[r2SCAN+rVV10] hydroxylated (-111)-oriented monoclinic HfO2 surface with 2.3 × 10¹⁴ terminal and 2.3 × 10¹⁴ bridging OH per cm², band of the skeletal bend at C bonded to Mo and O (mixed with the skeletal bend at Mo bonded to five C and O; skeletal bend at O bonded to C and Hf; the highest in wavenumber of 3 such; 2 modes per cell) at the reacting site after the step Mo(CO)6 → Mo(CO)5* + CO, cell covering 1.3 square nanometres (remark: such values missed their lab check in r2SCAN+rVV10; the product may have lower forms): harmonic wavenumber (intensity-weighted mean) = 548 cm-1, harmonic wavenumber with D in place of H = 548 cm-1
[transition-state theory on optB88-vdW//r2SCAN+rVV10] clean TiN (100) facet, reaction Ru(EtCp)2 → C14H17Ru* + H* (by C-H scission, on the surface's metal atoms; Ru(EtCp)2 = bis(ethylcyclopentadienyl)ruthenium) at a full inhibitor layer of 1,3-dimethylimidazol-2-ylidene (bound by IMe → C5H7N2* + ½ H2; 3.4 per nm²), less one molecule per cell,, at a gas pressure of 10 Pa, in a 1.78 nm² simulation cell (remark: not checked against measurements; a higher saddle may lie on the way; an unconfirmed saddle; with estimated vibrations): Arrhenius activation energy of the reaction from the adsorbed state (250 °C) = 1.83 eV, log10 of the rate constant of the reaction from the adsorbed state in s⁻¹ (250 °C) = -4.1, log10 of the reaction probability per collision (250 °C) = -12.3
[HSE06 on r2SCAN geometries] a-InGaZnO4, Zn atom (bonded to 5 O; to 6 O without the defect; 2.32 Å from the defect) at an O vacancy holding one H (charge +1; as H on metal; the missing O was bonded to 2 In, 1 Ga and 1 Zn; nearest metals Ga at 2.0 Å, In at 2.3 Å, Zn at 2.3 Å, In at 2.4 Å and Zn at 3.3 Å) (remark: such values missed their lab check; a learned potential made the glass): quadrupole coupling C_Q of ⁶⁷Zn = 15.9 MHz
[rev-vdW-DF2//r2SCAN+rVV10] a-SiO2 with a surface OH coverage of 4.1 per nm², reaction O-H* + Ru(EtCp)2 → O-Ru(EtCp)* + EtCpH (Ru(EtCp)2 = bis(ethylcyclopentadienyl)ruthenium) at a full inhibitor layer of (3-aminopropyl)triethoxysilane (bound by APTES + H* → SiC7H18NO2* + C2H6O; 1.4 per nm²), cell footprint 1.45 nm² (remark: not checked against measurements; one patch of a glass that a learned potential made; the slab has a lower form): reaction energy (from the separated reactants to the adsorbed products) = 1.25 eV
[rev-vdW-DF2//r2SCAN+rVV10] bare Ru(0001) surface, (cyclopentadienyl)tris(dimethylamido)hafnium adsorbed on a full inhibitor layer of benzaldehyde (bound by benzaldehyde → C7H5O* + ½ H2; 2.5 per nm²), less one molecule per cell,, cell footprint 1.57 nm² (remark: not checked against measurements): molecular adsorption energy (negative if bound) = -0.98 eV
[transition-state theory on optB88-vdW//r2SCAN+rVV10] hydroxylated monoclinic ZrO2(-111), with 4.5 bridging OH per nm², reaction Ru(dmbd)(CO)3 → Ru(dmbd)(CO)2* + CO (Ru(dmbd)(CO)3 = tricarbonyl(2,3-dimethylbutadiene)ruthenium), 1.33 nm² cell, gas at 10 Pa (remark: r2SCAN+rVV10 missed its lab check on sticking probabilities): Arrhenius activation energy of the reaction from the adsorbed state (250 °C) = 1.36 eV, log10 of the rate constant of the reaction from the adsorbed state in s⁻¹ (250 °C) = -1.1, log10 of the reverse rate constant in s⁻¹ (250 °C) = 11.3, log10 of the reaction probability per collision (250 °C) = -10.5
[HSE06-D3(BJ)//r2SCAN+rVV10] a-Al2O3 with a surface OH coverage of 7.2 per nm², reaction [CH3S]* + MoCl5 → Cl* + [CH3S]MoCl4 at a full inhibitor layer of methanethiol (bound by MeSH + OH* → CH3S* + H2O; 4.5 per nm²), cell footprint 1.11 nm² (remark: not checked against measurements; from a constrained structure, not a true saddle; one patch of a glass that a learned potential made; the products lie above the transition state; the slab has a lower form): transition-state energy (relative to the separated reactants) = -1.40 eV
[r2SCAN+rVV10] free-standing monolayer phosphorene with an Bi adatom (remark: such values missed their lab check): transition level above valence band (+1/0) = 0.38 eV, transition level below conduction band (+1/0) = 0.65 eV, transition level relative to the vacuum level (+1/0) = -4.81 eV, transition level above valence band (0/-1) = 1.20 eV, transition level below conduction band (0/-1) = -0.17 eV, transition level relative to the vacuum level (0/-1) = -4.00 eV